At the r2SCAN+rVV10 level, the reaction Hf(OtBu)4 → C16H35HfO4* + H* (by C-H scission; Hf(OtBu)4 = tetrakis(tert-butoxo)hafnium) at a full inhibitor layer of butanal (bound by butanal → C4H7O* + ½ H2; 3.8 per nm²), less one molecule per cell, on Ru(0001) (clean surface) (1.57 nm² supercell) shows a Bader charge of the reacting Ru atom at the transition state of 0.06 e, a Bader charge of the reacting C atom at the transition state of -0.17 e and a Bader charge of the reacting H atom at the transition state of -0.01 e.